DFT results

1. gaseous Si(OH)2(OMe), name: dihydroxo(methoxo)silicon: CCSD(T)//ωB97X-D3(BJ) (remark: not checked against measurements) vertical ionization energy 7.98 eV, adiabatic ionization potential 6.45 eV, vertical electron affinity (VEA) 0.66 eV, electron affinity (adiabatic) 1.39 eV, E(neutral) − E(anion) at the anion's equilibrium geometry 2.24 eV
2. orthorhombic NiSi [Pnma], freestanding 0.77-nm-thick (100)-oriented thin film, 12 atomic layers, Si termination top and bottom, bulk-truncated d12(Si–Ni) = 0.87 Å, ordered F adatoms (5.4 nm⁻²) on the top face only: r2SCAN F height above the topmost atom of the film 1.55 Å, closest contact distance from adsorbed fluorine to any silicon atom 1.60 Å